titanium molybdenum nitride (Ti₂Mo₂N₃) (space group R-3m, No. 166) by DFT (r2SCAN) => bulk modulus 309 GPa
Rb2Mn(SO4)F3 (space group P21/c) by r2SCAN+U+rVV10 => density 3.61 g/cm³, energy above competing phases -18 meV/atom